Q: What does ωB97M-V/C-PCM//B3LYP-D4 with no outer waters give for [Co(H2O)6]³⁺(aq) + C2H3N3(aq) ⇌ [Co(C2H3N3)(H2O)5]³⁺(aq) + H2O (ligand, in any protonation state: 1,2,4-triazole) (remark: the same calculation in ωB97M-V/SMD missed its lab check)?
A: The log10 of the binding constant at 25 °C is 13.4.

Task: estimate the optB88-vdW//r2SCAN+rVV10 result for an inhibitor layer of butyltrihydroxysilane (bound by Si(nBu)(OH)3 → SiC4H11O3* + ½ H2) on bare Mo(110) slab (supercell area of 1.54 nm²) (remark: r2SCAN+rVV10 missed its lab check on layers' densities and losses).
Answer: reaction energy per added molecule (from 0 to 0.7 per nm²) -2.58 eV, reaction energy per added molecule (from 0.7 to 1.3 per nm²) -2.77 eV, reaction energy per added molecule (from 1.3 to 2 per nm²) -2.89 eV, reaction energy per added molecule (from 2 to 2.6 per nm²) -2.90 eV, reaction energy per added molecule (from 2.6 to 3.3 per nm²) -2.99 eV and reaction energy per added molecule (from 3.3 to 3.9 per nm²) -2.80 eV

Task: estimate the ωB97M-V//PBE0-D3(BJ) result for the gas-phase reaction Al(iPr-fmd)3 → Al(iPr-fmd)2 + iPr-fmd (iPr-fmd: N,N'-diisopropylformamidinato) (remark: not checked against measurements).
Answer: bond dissociation enthalpy at 298 K 495.0 kJ/mol, Gibbs energy of reaction at 298 K and 1 bar 418 kJ/mol, Gibbs energy of reaction at 500 K and 1 bar 365 kJ/mol and Gibbs energy of reaction at 700 K and 1 bar 313 kJ/mol

Q: What does HSE06 on r2SCAN geometries give for an O atom (bonded to 1 In, 1 Ga and 2 Zn; 3.65 Å from the defect) at interstitial H (charge -1; as a hydroxyl; nearest metals Zn at 2.5 Å, Zn at 2.6 Å, Zn at 2.6 Å, In at 2.9 Å and In at 2.9 Å) in amorphous mixed oxide of indium, gallium and zinc in the atomic proportions 5:1:3 (remark: such values missed their lab check; a learned potential made the glass; metals trap two of the electrons, and in HSE06 such forms are almost never as stable as charge +1; includes a lasting rearrangement of the glass)?
A: The quadrupole coupling C_Q of ¹⁷O is 3.82 MHz.

Task: estimate the optB88-vdW on rev-vdW-DF2 geometries result for an ordered monolayer of the thiol C11H24OS (R-SH → RS* + ½ H2, R = 11-hydroxyundecyl) on unmodified copper (111) (1-molecule cell, 4.55 molecules/nm²) (remark: this kind of calculation missed its lab check; without the metal adatoms that real thiolates bind; such changes were mostly too negative; noisy by about 0.05 eV).
Answer: change in work function on coating -0.72 eV

Task: estimate the r2SCAN+rVV10 result for a freestanding (011)-oriented ZrO2 thin film 8 cation layers thick, cut from the ferroelectric orthorhombic Pca2_1 phase (polar axis: c, substitution: O → NH, number per face per cell: 1, cell area: 38 Å², face labels: by as-cut polarization) (remark: not checked against measurements; the film left that phase as it relaxed, and what it became depends on the search).
Answer: mean bond length in cation layer 7 (counted from the polarization's positive face) 2.152 Å and mean bond length in cation layer 8 (counted from the polarization's positive face) 2.128 Å

Q: What does r2SCAN give for an O atom (bonded to 2 In and 1 Ga; 3.58 Å from the defect) at interstitial H (charge +1; as a hydroxyl; nearest metals In at 2.6 Å, In at 2.7 Å, In at 2.8 Å, In at 2.9 Å and In at 3.0 Å) in non-crystalline In-Ga oxide of metal composition In:Ga = 3:1 (remark: such values missed their lab check; a learned potential made the glass; includes a lasting rearrangement of the glass)?
A: The quadrupole coupling C_Q of ¹⁷O is 4.70 MHz and the field-gradient asymmetry η is 0.68.

Task: estimate the transition-state theory on optB88-vdW//r2SCAN+rVV10 result for methylsilane adsorbed on H-terminated Si(110) (one H per top-layer Si atom) (supercell area 1.25 nm², p_gas = 10 Pa) (remark: not checked against measurements).
Answer: log10 of the equilibrium fractional coverage by the intact molecule, ignoring reactions (250 °C) -8.2

Task: estimate the HSE06 ΔSCF result for an N atom (bonded to 3 Si at 1.69 to 1.71 Å; 1.2 Å into the amorphous Si3N4 from the interface) in a stack of amorphous Si3N4 with an amorphous Al2O3 overlayer (remark: atoms' shifts narrowly missed their lab check; one small model of the interface).
Answer: core-level N 1s binding-energy shift (relative to the mean line inside the amorphous Si3N4) 0.20 eV

Task: estimate the rev-vdW-DF2 result for the splitting of surface-bound SiClOC(CH3)(CHC(CH3)(O)) into surface-bound acac and SiCl fragments on the CoSi2(111) slab terminated by silicon (acac: acetylacetonate) (remark: this method missed its lab check).
Answer: activation barrier from the adsorbed reactant 1.10 eV

Task: estimate the PBEsol (partly with r2SCAN force constants) + T-matrix and Boltzmann transport result for Fe in an interstitial position in rutile tin(IV) oxide (charge state +3, 5 unpaired electrons, free-carrier scattering neglected, defect concentration 1 × 10²⁰ cm⁻³) (remark: the same calculation in r2SCAN missed its lab check on dopants that give free carriers; the defect's scattering is probably a little low; leaves out scattering by the defect's spin or reorientation; rough, as an atom is too loosely held to be harmonic).
Answer: mean phonon-defect scattering rate from the force-constant change alone (1.5 THz) 35 ns⁻¹, mean phonon-defect scattering rate from the force-constant change alone (2 THz) 41 ns⁻¹, mean phonon-defect scattering rate from the force-constant change alone (3 THz) 120 ns⁻¹, mean phonon-defect scattering rate from the force-constant change alone (4 THz) 140 ns⁻¹, mean phonon-defect scattering rate from the force-constant change alone (6 THz) 150 ns⁻¹ and mean phonon-defect scattering rate from the force-constant change alone (8 THz) 200 ns⁻¹

Q: What does r2SCAN give for C occupying an interstitial site at the coincidence-site-lattice (CSL) interface of tetragonal MoSi2(110) and WC-structured TaN(0001) with N termination (1 solute per 0.71 nm², 4:9 surface unit cell match, twist angle 0.1°, TaN strain 2.8% and 2.5%) (remark: this method missed its lab check; an idealized interface, with no sites tried inside the TaN; the fracture surfaces are metastable; the host has moments that may be an artifact)?
A: The Rice-Wang change in the work of separation per solute atom (negative if embrittling) (solute on the MoSi2 fracture surface) is -0.43 eV and the change in the work of separation per area (solute on the MoSi2 fracture surface) is -0.10 J/m².

Q: What does PBEsol ΔSCF on HSE06 geometries give for a Hf atom (bonded to 5 O at 1.99 to 2.25 Å and 1 N at 2.25 Å; bonded to the added N; 0.6 Å into the amorphous HfO2 from the interface) at an O vacancy with added NH (charge 0; 1.0 Å into the amorphous In2O3 from the interface) in a stack of amorphous In2O3 with an amorphous HfO2 overlayer (remark: atoms' shifts narrowly missed their lab check; one small model of the interface; the frozen core made Hf's shifts 21% too large in test molecules)?
A: The core-level Hf 4f binding-energy shift (relative to the mean line inside the amorphous HfO2 without the defect) is -0.08 eV, the initial-state part of the Hf 4f shift (relative to the mean line inside the amorphous HfO2 without the defect) is 0.03 eV and the final-state (screening) part of the Hf 4f shift (relative to the mean line inside the amorphous HfO2 without the defect) is -0.11 eV.

Task: estimate the HSE06 result for Mg2Ni3Si Laves phase (remark: not checked against measurements; this method has a lower state, which isn't used).
Answer: ballistic conductance per area (across the (0001) plane) 0.687 ×10¹⁵ S/m², ballistic conductance per area (across the (10-10) plane) 0.335 ×10¹⁵ S/m², ballistic conductance per area (across the (11-20) plane) 0.333 ×10¹⁵ S/m², ballistic conductance per area (across the (10-11) plane) 0.355 ×10¹⁵ S/m² and ballistic conductance per area (mean over all planes) 0.457 ×10¹⁵ S/m²

Q: What does r2SCAN give for Si-site B complexed with Si-site Al in 4H-carborundum (4H polytype, charge -1, Cs symmetry, atom: the defect's B, with 3 C as neighbours)?
A: The on-site force constant (stiffest axis, with all other atoms held) is 24.4 eV/Å², the on-site force constant (middle axis, with all other atoms held) is 20.7 eV/Å² and the on-site force constant (softest axis, with all other atoms held) is 9.59 eV/Å².

Q: What does r2SCAN+rVV10 give for Ca-substituted polar orthorhombic ZrO2 with Ca on 3.12% of cation sites and 1.56% of the O sites vacant to compensate it (biaxially strained (-1%) (001) film, one Zr31CaO63 special quasi-random supercell, monodomain state, direction 1 the long axis and direction 3 the polar axis, with P measured from fluorite) (remark: not checked against measurements)?
A: The piezoelectric constant e33 is -1.19 C/m², the piezoelectric constant e31 is -0.87 C/m², the piezoelectric constant e32 is -1.89 C/m², the piezoelectric constant e15 is -0.10 C/m² and the piezoelectric constant e24 is 0.74 C/m².

Q: What does HSE06 give for complex of one oxygen vacancy and 2 fluorine atoms near the a-Al2O3/a-InGaZnO4 interface (z = 1.4 Å into amorphous Al2O3, with z = 0 at interface 2) (remark: one site in one model; a nearby site is lower; a lower state of another sort isn't counted; a lower structure may be missing; not checked against measurements)?
A: The passivation reaction energy (negative if exothermic) exchanging atoms with F2 molecules (Fermi level at mid-gap of amorphous InGaZnO4) is -5.29 eV and the passivation reaction energy (negative if exothermic) from 2 HF, releasing H2 (Fermi level at mid-gap of amorphous InGaZnO4) is 0.52 eV.

Task: estimate the r2SCAN+rVV10 result for the reaction O-H* + MoO2Br2 → O-MoOBr2(OH)* on TiN(111) covered by a complete O layer continuing the N sublattice, with H on one third of the O atoms (supercell area of 0.93 nm²).
Answer: length of the new H-O bond in the product 0.99 Å and length of the new Mo-O bond in the product 2.50 Å

Q: What does r2SCAN give for Na and Al co-doped wurtzite ZnO (8.33% and 8.33% of cation sites, respectively) (stress-free, Zn40Na4Al4O48 SQS supercell, one configuration) (remark: not checked against measurements)?
A: The longitudinal sound speed along c at open circuit is 6.28 km/s.

Q: What does rev-vdW-DF2//r2SCAN+rVV10 give for the reaction Zn(OCH3)* + F* + Si(CH3)3(OCH3)(g) → Zn(OCH3)2* + SiF(CH3)3(g) at a top Zn atom (originally bonded to 5 F) on (110) surface of ZnF2 (cell area 1.65 nm²) (remark: not checked against measurements)?
A: The reaction energy of the ligand's uptake is -0.42 eV.

Q: What does r2SCAN give for Ta-site Mg at the energy barrier top for 1/2[1-11] shear on (110) in elemental tantalum (Im-3m)?
A: The Bader charge of Mg (on the site nearest the fault plane) is 1.52 e, the distance from Mg to its nearest atom (on the site nearest the fault plane) is 2.888 Å, the Bader charge of Mg (far from the fault) is 1.53 e, the distance from Mg to its nearest atom (far from the fault) is 2.923 Å and the relaxation volume (far from the fault) is 1.5 Å³.

Task: estimate the r2SCAN+rVV10 result for a Si atom (in C4H12NSi; bonded to N and 2 C, and to O of the surface) of the adsorbed product of the step O-H* + SiMe2(NMe2)2 → O-SiMe2(NMe2)* + HNMe2 on hydroxylated α-Al2O3(0001), with 15.3 bridging OH per nm² (coverage 0.73 per nm²) (remark: the product may have lower forms).
Answer: bond length Si-N 1.76 Å, bond length Si-C 1.87 Å, bond length Si-O (to the surface) 1.64 Å and height above the adsorbate-free surface's top heavy atom 1.8 Å

Task: estimate the LAK result for Hf5Sn3 (P6_3/mcm) (crystal structure from r2SCAN).
Answer: product ρλ of resistivity and mean free path (constant mean free path, along a) 36.2 ×10⁻¹⁶ Ω m², product ρλ of resistivity and mean free path (constant mean free path, along c) 18.1 ×10⁻¹⁶ Ω m² and product ρλ of resistivity and mean free path (constant mean free path, from the conductivity's mean over directions) 27.2 ×10⁻¹⁶ Ω m²

Q: What does RPBE//rev-vdW-DF2 give for Ru(cymene)(tmm) adsorbed on Ru(0001) precovered with 7.5 O per nm² (1.59 nm² cell, cymene: p-cymene, tmm: trimethylenemethane) (remark: the same calculation in rev-vdW-DF2 missed its lab check on clean surfaces)?
A: The adsorption energy (negative if bound) is 0.39 eV and the change in adsorption energy from the clean surface (positive if weaker) is -0.65 eV.

Task: estimate the rev-vdW-DF2 result for the reaction Rh(acac)3(g) + 3/2 CH3CH2OH(g) → Rh(s) + 3 Hacac(g) + 3/2 CH3CHO(g) (Hacac: acetylacetone (enol), acac: acetylacetonate) (remark: this method missed its lab check, putting depositions too far uphill).
Answer: electronic reaction energy 0.50 eV, reaction free energy with each gas at 1 bar (200 °C) -1.58 eV, reaction free energy with each gas at 1 bar (300 °C) -1.96 eV and reaction free energy with each gas at 1 bar (400 °C) -2.32 eV

Q: What does r2SCAN give for an O atom (bonded to 1 In and 2 Ga; 3.79 Å from the defect) at an O vacancy holding two H (charge +2; as one H on metal and a hydroxyl; the missing O was bonded to 2 In, 1 Ga and 1 Zn; nearest metals Ga at 1.7 Å, Zn at 2.0 Å, In at 2.6 Å, In at 2.9 Å and Ga at 3.1 Å) in amorphous InGaZnO4 of low density (5.53 g/cm³) (remark: not checked against measurements; a learned potential made the glass; without the cell's charged background, about 0.2 eV higher per unit of positive charge; with the core hole its sign may differ)?
A: The initial-state O 1s binding-energy shift (relative to its element's mean in the defect-free film) is -0.24 eV and the initial-state O 1s binding-energy shift (relative to the same atom without the defect) is -0.14 eV.

Task: estimate the harmonic transition-state theory on optB88-vdW//rev-vdW-DF2 result for the transfer of one hydrogen atom from AlH(CH3)2* to the surface, leaving Al(CH3)2*, on Al/Sc-terminated Al3Sc(111) at an initial coverage of 16.4 Al* per nm² (A = 1.16 nm²) (remark: the same calculation in rev-vdW-DF2 missed its lab check on clean surfaces' barriers; the barrier may be too high, as the path starts above the reactants' lowest state; counts from the reactant's rearranged layer).
Answer: log10 of the reaction probability per collision from the gas (300 °C) 0.0

Task: estimate the PBE0-D3(BJ) result for the gas-phase reaction Zr(CH3O)(MeCp)2(CH3) → Zr(HCHO)(MeCp)2 + CH4 (remark: not checked against measurements).
Answer: reaction enthalpy at 298 K 81.4 kJ/mol and reaction entropy at 298 K and 1 bar 114 J/(mol K)

Q: What does rev-vdW-DF2 give for the elementary step NH3(ads) + Cl(ads) → NH2(ads) + HCl(ads) on the Si-terminated (111) surface of NiSi2 (remark: this method missed its lab check; a lower minimum lies just before the saddle; the top lies below the separated reactants or products)?
A: The activation barrier from the separately adsorbed reactants is 1.08 eV.

Task: estimate the B2GP-PLYP-D3(BJ)//ωB97X-D3(BJ) result for the dissociative ionization channel Co(allyl)(g) + e⁻ → Co(g) + allyl⁺(g) + 2 e⁻ (remark: not checked against measurements).
Answer: thermochemical threshold energy at 0 K 9.81 eV

Task: estimate the r2SCAN+rVV10//rev-vdW-DF2 result for the dissociation of adsorbed AlClI2 into adsorbed AlClI and I on the Al/Co-terminated CoAl(110) surface (remark: this method puts whole depositions too far uphill; an adsorbate has partly split; a bond is so stretched that an adsorbate may be little more than its pieces; the slab's lower magnetic state isn't used).
Answer: reaction energy (each species adsorbed separately) -0.57 eV

Task: estimate the DD-RSH-CAM result for In-site Mo in ordered In0.125Al0.875N (Cm) (chemically ordered alloy) (remark: less sure for a partly filled d or f shell).
Answer: transition level above valence band (0/-1) 4.72 eV and transition level below conduction band (0/-1) 0.50 eV